Mg2PtSn (space group P6_3/mmc) | r²SCAN | volume 19 A^3/atom
CaFe4As3 (space group Pnma) | r²SCAN | bulk modulus B_0 74 GPa
Y2Cu3 (space group Cmcm) | r²SCAN | ħω_p 3.83 eV | Fermi-surface rms average of v_F 4.29 ×10⁵ m/s | ρλ 15.6 ×10⁻¹⁶ Ω m² | smallest principal plasma frequency 2.89 eV | ħω_p (max) 4.70 eV | resistivity–mean free path product along the best axis 10.4 ×10⁻¹⁶ Ω m²
AgAu6Cu (space group P4/mmm) | r²SCAN | average volume of copper atoms by Bader partitioning 11.5 Å3 | average volume of silver atoms by Bader partitioning 15.1 Å3 | average volume of gold atoms by Bader partitioning 17.9 Å3
Mg4NiPd2 (space group R-3m) | r²SCAN | L* 85 | a* coordinate in CIELAB color space -3 | b* coordinate in CIELAB colour space 3 | chroma in the CIE L*a*b* colour space 5
magnesium gallate (MgGa2O4) (space group R3m) | HSE | computed energy band gap 4.4 eV
Sr4Ti3IrO12 (space group P4/m) | r²SCAN | 3d orbital population per Ti atom (occupied states) 2.0 | centre of gravity of the occupied Ti 3d states with respect to the top of the valence band -4.31 eV | 5d orbital population per Ir atom (occupied states) 6.6 | centre of gravity of the occupied Ir 5d states with respect to the top of the valence band -3.78 eV | 2p orbital population per O atom (occupied states) 5.1 | centre of gravity of the occupied O 2p states with respect to the top of the valence band -3.50 eV
AlFe2Y2 (space group P4/mbm) | r²SCAN | total magnetic moment per atom 0.8 Bohr magnetons per atom
NiPS (space group P2_13) | r²SCAN | spectral reflectance R(λ) at 450 nm 47 % | spectral reflectance R(λ) at 550 nm 43 % | spectral reflectance R(λ) at 633 nm 40 % | spectral reflectance R(λ) at 650 nm 40 %
La4SSeTe2 (space group P2/m) | r2SCAN+rVV10 | elastic stiffness constant C44 55.6 GPa | elastic stiffness constant C55 54.9 GPa | elastic stiffness constant C66 35.2 GPa | elastic stiffness constant C15 -26.6 GPa | elastic stiffness constant C25 26.7 GPa | elastic stiffness constant C35 -0.1 GPa
C16H20CuN4O6 (space group P-1) | r2SCAN+rVV10 | bulk modulus B_0 20 GPa
KTlMn2Cl6 (space group C2/c) | r2SCAN+U+rVV10 | electron effective mass at 25° from [10−1] 1.6 mₑ | m_e*[010] 5.3 mₑ | electron effective mass at 10° from [101] 10 mₑ
CrRh2Se4 (space group C2/m) | r²SCAN | DOS at E_F 0.24 per eV per atom
C40H28N2NiO6 (space group P-1) | r2SCAN+rVV10 | distance to the convex hull 211 meV per atom | cohesive energy (E_coh) 5.38 eV per atom | mass per unit volume 1.58 g/cm3
DyNaO8Pd6 (space group Pm-3) | r²SCAN | L* 64 | a* coordinate in CIELAB color space 12 | b* coordinate in CIELAB colour space 0.00 | chroma in the CIE L*a*b* colour space 12
Sc2CHF (space group P3m1) | r²SCAN | VB1–VB2 splitting 0.05 eV
K3Ce3HgSe8 (space group C2/m) | r2SCAN+rVV10 | occupied Hg 5d band centre relative to E_F -6.53 eV | 4p orbital population per Se atom (occupied states) 4.7 | occupied Se 4p band centre relative to E_F -2.03 eV
CdCoGd4 (space group F-43m) | r²SCAN | nearest-neighbour Gd–Co distance 2.77 Å | Cd–Cd nearest-neighbor distance 3.05 Å | nearest-neighbour Gd–Cd distance 3.29 Å
TaNbV2O6 (space group R3) | r2SCAN+U | average volume of tantalum atoms by Bader partitioning 9.3 Å3 | average volume of niobium atoms by Bader partitioning 11.8 Å3 | average volume of vanadium atoms by Bader partitioning 9.4 Å3 | average volume of oxygen atoms by Bader partitioning 12.2 Å3
C2Cl9La5 (space group P-1) | r2SCAN shifted to the HSE06 gap | principal refractive index at 589 nm approximately along b* 2.30 | refractive index at 589 nm for light polarized at 10° to a 2.33 | n (λ = 589 nm, E at 4° to c) 2.76
Ga4Ni2Ti3 (space group C2/m) | r²SCAN | volume 14 A^3/atom
C16H14CuN8 (space group P2_1/c) | r2SCAN+rVV10 shifted to the HSE06 gap | RI at 589 nm (along b) 1.78 | refractive index at 589 nm for light polarized almost perpendicular to the bc plane 1.86 | n (λ = 589 nm, E at 3° to c) 2.06
Cu4FePd5 (space group P4/mmm) | r²SCAN | unscreened Drude plasma frequency ħω_p 4.93 eV | quasi-static Q_LSPR (−ε_1/ε_2) at 633 nm 0.54 | solar absorptance at zero transmittance 35 % | T_lum (film thickness 10 nm) 24 % | energy width ΔE of the hyperbolic window 0.00 eV | mean imaginary part of the interband dielectric function from 800 to 2500 nm 40
AlGaTi (space group I4_1/amd) | r²SCAN (remark: metallic, and in good metals electrons carry most of the heat) | B/G 1.41 | speed of longitudinal sound waves 6.65 km s⁻¹ | speed of sound (transverse waves) 4.02 km s⁻¹ | average acoustic velocity 4.44 km s⁻¹ | Debye temperature 530 K | amorphous limit of the lattice thermal conductivity 1.3 W m⁻¹ K⁻¹